amorphous 2:3:1 indium-gallium-zinc oxide, O atom (bonded to 2 In and 2 Zn; 3.82 Å from the defect) at an O vacancy holding one H (charge +1; as H on metal; the missing O was bonded to 2 In, 1 Ga and 1 Zn; nearest metals Ga at 1.8 Å, In at 2.1 Å, Zn at 2.5 Å, In at 2.5 Å and In at 3.6 Å)
functional: r²SCAN
remark: not checked against measurements; a learned potential made the glass; without the cell's charged background, about 0.2 eV higher per unit of positive charge; with the core hole its sign may differ
initial-state chemical shift of the O 1s binding energy from its mean in the defect-free film: 0.46 eV
initial-state chemical shift of the O 1s XPS binding energy from the same atom's defect-free value: 0.13 eV

amorphous InGaZnO4 of low density (5.53 g/cm³), O atom (bonded to 1 Ga and 3 Zn; 3.64 Å from the defect) at an O vacancy holding two H (charge +2; as one H on metal and a hydroxyl; the missing O was bonded to 1 Ga and 2 Zn; nearest metals Ga at 2.1 Å, Zn at 2.2 Å, Zn at 2.5 Å, Zn at 3.3 Å and Ga at 3.9 Å)
functional: r²SCAN
remark: not checked against measurements; a learned potential made the glass; without the cell's charged background, about 0.2 eV higher per unit of positive charge; with the core hole its sign may differ
initial-state chemical shift of the O 1s binding energy from its mean in the defect-free film: 0.49 eV
initial-state chemical shift of the O 1s XPS binding energy from the same atom's defect-free value: -0.01 eV

amorphous 3:1:1 indium-gallium-zinc oxide, O atom (bonded to 4 In; to 3 In without the defect; 2.57 Å from the defect) at interstitial H (charge -1; as H on metal; nearest metals In at 1.8 Å, Ga at 1.8 Å, In at 3.1 Å, Ga at 3.1 Å and In at 3.4 Å)
functional: r²SCAN
remark: not checked against measurements; a learned potential made the glass; usually not the lowest form at this charge; without the cell's charged background, about 0.2 eV higher per unit of positive charge; with the core hole its sign may differ
initial-state chemical shift of the O 1s binding energy from its mean in the defect-free film: -0.97 eV
initial-state chemical shift of the O 1s XPS binding energy from the same atom's defect-free value: -0.50 eV

amorphous In-Ga-Zn oxide (In:Ga:Zn = 1:3:6), O atom (bonded to 1 Ga and 2 Zn; 3.56 Å from the defect) at interstitial H (charge -1; as a hydroxyl; nearest metals Ga at 2.4 Å, Zn at 2.5 Å, Zn at 2.6 Å, Zn at 2.7 Å and Ga at 2.9 Å)
functional: r²SCAN
remark: not checked against measurements; a learned potential made the glass; metals trap two of the electrons, and in HSE06 such forms are almost never as stable as charge +1; includes a lasting rearrangement of the glass; without the cell's charged background, about 0.2 eV higher per unit of positive charge; with the core hole its sign may differ
initial-state chemical shift of the O 1s binding energy from its mean in the defect-free film: -0.71 eV
initial-state chemical shift of the O 1s XPS binding energy from the same atom's defect-free value: 0.01 eV